Calculated properties

WGe<sub>2</sub> (10-12) (P6<sub>2</sub>22, #180) by r2SCAN => surface energy 1.11 J/m²
Ca3Al2O6 (I4/mmm) by an optimally tuned hybrid => computed band gap 5.48 eV
RbAu(SeO4)2 (C2/m), (10-1) surface by band alignment (HSE06, as a correction to r²SCAN+rVV10) => limiting barrier from CdTe by HSE06 -1.71 eV, barrier for holes from CdTe by HSE06 at the most stable face 3.25 eV, barrier for electrons from CdTe by HSE06 at the most stable face -1.71 eV
Hf<sub>4</sub>C<sub>3</sub> (C2/m, #12) by r2SCAN => shear modulus 145 GPa, Young's modulus 347 GPa
Cu<sub>2</sub>MnSnTe<sub>4</sub> (I-42m, #121) by r2SCAN => shear modulus 20 GPa, Young's modulus 52 GPa
Ba<sub>2</sub>ThO<sub>4</sub> (Pbca, #61) by r2SCAN => density 6.77 g/cm³, energy above competing phases 27 meV/atom, cohesive energy 6.43 eV/atom
Sr<sub>3</sub>Pt<sub>2</sub>Ga (102) (Pnma, #62) by r2SCAN => work function 2.64 eV
MoSeS (P-3m1) by r²SCAN+rVV10 => bulk modulus 51 GPa
MnGe2Se4 (C2/m) by r²SCAN+rVV10 => barrier to sliding 7.65 meV/Å²
ZnBe<sub>2</sub>Se<sub>3</sub> (Cc, #9) by r²SCAN+rVV10 => computed band gap 3.04 eV
Hf<sub>7</sub>ZrO<sub>16</sub> (I-4m2, #119) by HSE06 => computed band gap with spin-orbit coupling 6.23 eV
RbSmO<sub>2</sub> (R-3m, #166) by HSE06 (remark: 4f levels left out) => computed least direct gap 5.04 eV
LaAgTiO4 (P4/nmm) by HSE06 => computed band gap 3.07 eV
γ-Nb<sub>4</sub>N<sub>3</sub> by r2SCAN => density 8.25 g/cm³, energy above competing phases 79 meV/atom, cohesive energy 6.85 eV/atom, states at Fermi level 0.35 per eV per atom; vs experiment: NbN0.75 (alloy, γ, I4/mmm): density 8.32 g/cm³ (pycnometric)
Ag<sub>5</sub>Au<sub>5</sub>Zn<sub>2</sub> (C2/m, #12) by r2SCAN => volume 16.9 Å³ per atom
Mg<sub>3</sub>Hg<sub>12</sub>TiS<sub>16</sub> (211) (I-43m, #217) by r²SCAN+rVV10 => surface energy 0.37 J/m²